First-principles data

GaTe, neutral Ga-on-Te antisite in a sheet, 36-atom cell, Ga-rich by WC (remark: doubtful: it includes the strain energy of another functional's geometry) -> ΔE_f 1.6 eV
trigonal Se (P3221), neutral Se interstitial, 27-atom cell, from the pure elements by PBE+D3(BJ) (remark: doubtful) -> ΔE_f 2.2 eV
CoNiSi4 (R-3m), neutral Ni-on-Co antisite, 24-atom cell, from the pure elements by PET-OMat-S (machine-learned potential) -> ΔE_f 0.3 eV
Ti3MoAl8 (Imm2), neutral Al vacancy (site 1 of 8), 24-atom cell, from the pure elements by r²SCAN -> ΔE_f 1.9 eV
GaInSe2 (P-6m2), neutral In vacancy defect, 32-atom supercell, referenced to the pure elements by DFT-LDA -> ΔE_f 2.6 eV
Ge3Si5 (Amm2), neutral Ge vacancy defect (site 1 of 2), in-plane strain: +4.5% biaxial, plane: (001), cell size: 32 atoms, μ_Ge at the Ge-rich limit by PET-OMat-S (machine-learned potential) -> ΔE_f 3.5 eV
ZrHf3Se8 (P-3m1), neutral Se vacancy defect (site 2 of 4), 36-atom supercell, referenced to the pure elements by PBE+D3(BJ) -> ΔE_f 3.6 eV
α-caesium chloride, neutral Cs vacancy defect, 32-site supercell, μ_Cl at the Cl-rich limit by GGA-PBEsol -> ΔE_f 0.8 eV